{"formula": "β-phase Ga₂O₃ (010) facet with a hydroxyl layer of 5.8 terminally bound and 5.8 bridge-bonded OH per nm²", "case": "surface Ga atom (bonded to 5 O, and to O of the adsorbate; 1.7 Å below the adsorbate-free surface's top heavy atom) beside reacted HCOOH (split into CHO2 (on Ga) and H (on O)), surface coverage 0.73 nm⁻²", "xc": "PBEsol ΔSCF on r²SCAN+rVV10 geometries", "remark": "its lab check passed, but had no case like this; other products may be lower", "XPS chemical shift of Ga 2p3/2 from the substrate component [eV]": 0.00}